Simulation summary

[PBEsol] orthorhombic Cu1 Fe1 O3 Sr1 [Amm2]: formation energy = -1.53 eV/atom
[r²SCAN] perovskite KNiF3 [Pm-3m], substitutional barium impurity at the potassium site, with 25% barium: largest spin moment on one atom = 1.592 μB
[LDA] monoclinic La1 O3 Y1(001) slab [C2/m], 22.9 Å thick film: ionization energy = 5.33 eV
[PBE] MnZnS2 [Cm], neutral Zn-on-Mn antisite, 32-atom cell: net spin moment of the cell = 5 μB, largest spin moment on one atom = 3.948 μB
[PBE+D3] BiSbSTe2 [R3m]: calculated band gap = 0.41 eV
[HSEsol] monoclinic Ge1 N4 Si1 Sn1 [P21/m]: calculated widest gap near the Fermi level = 3.168 eV, calculated gap between filled and empty levels = 3.168 eV
[PET-MAD-S 1.6 (machine-learned potential)] orthorhombic Cd1 Cl3 I1 Rb2 [Immm]: volume = 36.3 Å³/atom
[PBEsol] Al2 Cu1 Ir1, slab model of the (110) surface, roughly 8 Å in thickness, outermost Al sites occupied by Co: work function = 5.03 eV
[PBEsol] tetragonal Fe1 La1 Si1 [P4/nmm]: density of states within about 0.4 eV of the Fermi level = 0.827 states/eV per atom
[PBE] trigonal Ag1 As2 Co1(11-20) slab [P-3m1], 3.8 Å thick film: surface energy = 0.51 J/m2
[vdW-DF-cx] In1 N1(11-20) slab, 7.1 Å thick film: electron affinity = 4.71 eV; vs measured: In1 N1 (P63mc): electron affinity = 5.8 eV (approximate)
[SevenNet-l3i5 (machine-learned potential)] Nd2CuO4 [I4/mmm], (100) surface, 3.9 Å film: surface energy = 0.96 J/m2